DFT results

1. polar orthorhombic (Pca21) ZrO2 with Ce on 6.25% of the cation sites, (001) film at +1% biaxial strain, one quasi-random Zr30Ce2O64 cell, uniform polarization reversal with the polar and spacer layers swapping roles: r2SCAN meta-GGA (remark: the same calculation in r2SCAN+rVV10 missed its lab check; real films switch at far lower fields) intrinsic coercive field from the maximum slope of the switching path, forward 8.2 MV/cm, intrinsic coercive field for backward switching, from the steepest slope of the energy path 8.0 MV/cm
2. polar orthorhombic (Pca21) ZrO2 with Y on 6.25% of the cation sites, Ti on 3.12% of the cation sites and compensating vacancies on 1.56% of the O sites, stress-free, one quasi-random Zr29Y2TiO63 cell, uniform polarization reversal with the polar and spacer layers swapping roles: r2SCAN+rVV10 (remark: this method missed its lab check; real films switch at far lower fields) intrinsic coercive field from the maximum slope of the switching path, forward 6.7 MV/cm, intrinsic coercive field for backward switching, from the steepest slope of the energy path 6.2 MV/cm
3. w-Al0.67Sc0.33N:La with La at 16.7% of cation sites, (0001) film at -2% biaxial strain, one quasi-random Al24Sc16La8N48 cell, uniform polarization reversal through the layered hexagonal structure: DFT-LDA (remark: the same calculation in r2SCAN+rVV10 missed its lab check; real films switch at far lower fields) intrinsic coercive field from the maximum slope of the switching path, forward 33.0 MV/cm, intrinsic coercive field for backward switching, from the steepest slope of the energy path 33.9 MV/cm
4. polar orthorhombic (Pca21) Hf0.5Zr0.5O2 with Y on 6.25% of the cation sites and compensating vacancies on 1.56% of the O sites, (001) film at +1% biaxial strain, one quasi-random Hf15Zr15Y2O63 cell, uniform polarization reversal with oxygen crossing the cation planes, through Pbcm: r2SCAN+rVV10 (remark: this method missed its lab check; real films switch at far lower fields) intrinsic coercive field from the maximum slope of the switching path, forward 16.9 MV/cm, intrinsic coercive field for backward switching, from the steepest slope of the energy path 16.0 MV/cm
5. polar orthorhombic (Pca21) ZrO2 with Sr on 3.12% of the cation sites and compensating vacancies on 1.56% of the O sites, (001) film at 0% biaxial strain, one quasi-random Zr31SrO63 cell, uniform polarization reversal with oxygen crossing the cation planes, through Pbcm: DFT (PBEsol) (remark: the same calculation in r2SCAN+rVV10 missed its lab check; real films switch at far lower fields) intrinsic coercive field from the maximum slope of the switching path, forward 15.3 MV/cm, intrinsic coercive field for backward switching, from the steepest slope of the energy path 15.2 MV/cm
6. polar orthorhombic (Pca21) ZrO2 with Ce on 6.25% of the cation sites, stress-free, one quasi-random Zr30Ce2O64 cell, uniform polarization reversal through the tetragonal structure: r2SCAN+rVV10 (remark: this method missed its lab check; real films switch at far lower fields) intrinsic coercive field from the maximum slope of the switching path, forward 8.9 MV/cm, intrinsic coercive field for backward switching, from the steepest slope of the energy path 8.6 MV/cm
7. orthorhombic (oIII, Pca2_1) HfO2 with 4.69% of its oxygen sites left vacant without charge compensation, stress-free, Hf32O61 cell, uniform polarization reversal through the tetragonal structure: DFT-LDA (remark: the same calculation in r2SCAN+rVV10 missed its lab check; real films switch at far lower fields) intrinsic coercive field from the maximum slope of the switching path, forward 19.1 MV/cm, intrinsic coercive field for backward switching, from the steepest slope of the energy path 19.0 MV/cm
8. w-GaN:Nd with Nd at 4.17% of cation sites, stress-free, one quasi-random Ga46Nd2N48 cell, uniform polarization reversal through the layered hexagonal structure: DFT (PBEsol) (remark: the same calculation in r2SCAN+rVV10 missed its lab check; real films switch at far lower fields) intrinsic coercive field from the maximum slope of the switching path, forward 37.5 MV/cm, intrinsic coercive field for backward switching, from the steepest slope of the energy path 37.5 MV/cm
9. La/Nb co-substituted Pca2₁ ZrO2 (La on 6.25% of cation sites, Nb on 6.25% of cation sites), stress-free, one quasi-random Zr28La2Nb2O64 cell, uniform polarization reversal with the polar and spacer layers swapping roles: DFT (PBEsol) (remark: the same calculation in r2SCAN+rVV10 missed its lab check; real films switch at far lower fields) intrinsic coercive field from the maximum slope of the switching path, forward 6.8 MV/cm, intrinsic coercive field for backward switching, from the steepest slope of the energy path 8.5 MV/cm
10. polar orthorhombic (Pca21) HfO2 with Ce on 6.25% of the cation sites, (111) film at +3% biaxial strain, one quasi-random Hf30Ce2O64 cell, uniform polarization reversal with the polar and spacer layers swapping roles: DFT (PBEsol) (remark: the same calculation in r2SCAN+rVV10 missed its lab check; real films switch at far lower fields) intrinsic coercive field from the maximum slope of the switching path, forward 11.3 MV/cm, intrinsic coercive field for backward switching, from the steepest slope of the energy path 11.1 MV/cm
11. polar orthorhombic (Pca2_1) HfO2, Al on 12.5% of cation sites, Ti on 6.25% of cation sites, compensating O vacancies on 3.12% of O sites, stress-free, one quasi-random Hf26Al4Ti2O62 cell, uniform polarization reversal with oxygen crossing the cation planes, through Pbcm: r2SCAN+rVV10 (remark: this method missed its lab check; the polar phase is strongly distorted; real films switch at far lower fields) intrinsic coercive field from the maximum slope of the switching path, forward 15.7 MV/cm, intrinsic coercive field for backward switching, from the steepest slope of the energy path 14.2 MV/cm
12. polar orthorhombic (Pca21) HfO2 with Er on 12.5% of the cation sites and compensating vacancies on 3.12% of the O sites, stress-free, one quasi-random Hf28Er4O62 cell, uniform polarization reversal with the polar and spacer layers swapping roles: r2SCAN meta-GGA (remark: the same calculation in r2SCAN+rVV10 missed its lab check; real films switch at far lower fields) intrinsic coercive field from the maximum slope of the switching path, forward 9.9 MV/cm, intrinsic coercive field for backward switching, from the steepest slope of the energy path 4.2 MV/cm